Simulation summary

Calculations on gaseous AsFBr (name: bromofluoroarsenic) with CCSD(T)//ωB97X-D3(BJ) (remark: not checked against measurements; a ground state's spin is unsure) yield an electron affinity E(optimized neutral) − E(optimized anion) of 1.59 eV and a VDE of the anion of 1.73 eV.
Calculations on an isolated slab with 6 metal-atom layers built from bulk P42/nmc ZrO2 in the (101) orientation (orientation referred to a 3.6 Å × 3.6 Å × 5.2 Å cell, uncovered faces, each 45 Å² cell containing 2 Al in place of central-layer Zr plus 1 O vacancy) with r2SCAN+rVV10 (remark: not checked against measurements; the doped film is only metastable) yield an energy to dissolve Al from α-alumina, with the displaced host cations forming monoclinic ZrO2 of 1.320 eV per Al and an absolute value of the change in the vacuum potential jump on dopant incorporation of 0.08 eV.